Al2La6Ge (space group P-62m)
functional: r²SCAN
resistivity × MFP, worst axis: 53.2 ×10⁻¹⁶ Ω m²
current spin polarisation P: 87 %